{"formula": "NiLiO₂", "sg": "P4/mmm, tetragonal", "case": "ε_biax = +0.75% in the (110) plane", "xc": "PBE", "DOS near EF (about ±0.2 eV) [states/eV per atom]": 0.716, "mean Fermi speed [10⁵ m/s]": 3.419, "spin polarization near the Fermi level [%]": -7.07, "largest on-site spin moment [μB]": 0.096, "strain energy [meV/atom]": 0.852}
{"formula": "AlCo₂CuO₄", "sg": "C2/m, monoclinic", "case": "at 3 GPa", "xc": "LDA", "DOS near EF (about ±0.2 eV) [states/eV per atom]": 0.320}
{"formula": "MgGa3", "sg": "Pm-3m", "xc": "PBEsol", "DOS near EF (about ±0.2 eV) [states/eV per atom]": 0.352, "mean Fermi speed [10⁵ m/s]": 12.32, "Hill-averaged shear modulus GH [GPa]": 15.06, "Young's modulus E in the Hill approximation [GPa]": 41.60, "single-crystal elastic constant C11 [GPa]": 75.93, "single-crystal elastic constant C12 [GPa]": 49.08}
{"formula": "face-centered cubic Ir", "xc": "TPSS", "DOS near EF (about ±0.2 eV) [states/eV per atom]": 0.908, "mean Fermi speed [10⁵ m/s]": 7.939}